formula & case & functional & remark & result \\
\hline
amorphous mixed oxide of indium, gallium and zinc in the atomic proportions 2:1:1 & O vacancy holding one H (charge 0; as H on metal; the missing O was bonded to 2 In and 1 Ga; nearest metals In at 1.7 Å, Ga at 2.0 Å, In at 2.2 Å, Zn at 3.8 Å and In at 3.9 Å) & LAK on r2SCAN geometries & not checked against measurements; a learned potential made the glass; it may ionize in a larger cell; this form is never the stable one in HSE06 & second-moment width √M$_{2}$ of the full In, Ga and H ESR hyperfine envelope 303.6 mT; residual In, Ga and H hyperfine-induced ESR width without the dominant nucleus (SD of the full spectrum about its centre) 190.0 mT; spin PR (fraction of the ~170-atom supercell) 0.055 \\
amorphous mixed oxide of indium, gallium and zinc in the atomic proportions 2:3:1 & O vacancy holding one H (charge 0; as H on metal; the missing O was bonded to 1 In and 2 Ga; nearest metals Ga at 1.7 Å, In at 2.2 Å, Ga at 2.4 Å, Ga at 3.4 Å and Ga at 3.8 Å) & HSE06 on r2SCAN geometries & not checked against measurements; a learned potential made the glass; this form is never the stable one in HSE06 & second-moment width √M$_{2}$ of the full In, Ga and H ESR hyperfine envelope 112.3 mT; residual In, Ga and H hyperfine-induced ESR width without the dominant nucleus (SD of the full spectrum about its centre) 68.9 mT; spin PR (fraction of the ~170-atom supercell) 0.040 \\
InGaZnO$_{4}$ in a low-density amorphous state at 5.24 g/cm³ & O vacancy with one H 4.1 Å away (charge 0; as H on metal; the missing O was bonded to 2 In and 1 Zn; the metals nearest to the vacant site are In at 1.8 Å, In at 1.9 Å, Zn at 2.2 Å, Zn at 2.5 Å and In at 3.5 Å) & r2SCAN & not checked against measurements; a learned potential made the glass; this form is never the stable one in HSE06 & second-moment width √M$_{2}$ of the full In, Ga and H ESR hyperfine envelope 284.3 mT; residual In, Ga and H hyperfine-induced ESR width without the dominant nucleus (SD of the full spectrum about its centre) 65.1 mT; spin PR (fraction of the ~170-atom supercell) 0.055 \\
amorphous gallium-zinc oxide (1:1 Ga:Zn) & O vacancy holding one H (charge 0; with one electron trapped on metals) & r2SCAN & not checked against measurements; a learned potential made the glass; such forms are almost never the stable ones; some sites may ionize in a larger cell; some sites aren't minima in HSE06 & average overall EPR linewidth (standard deviation) from In, Ga and H hyperfine interactions for 33 sites 71.1 mT; rms width of the whole ESR spectrum from In, Ga and H hyperfine splittings (smallest of 33 sites) 2.2 mT; square root of the second central moment of the full In, Ga and H EPR hyperfine pattern, maximum over 33 sites 170.2 mT; 1σ scatter over 33 sites in the square root of the second central moment of the full ESR spectrum from In, Ga and H hyperfine splittings 48.8 mT \\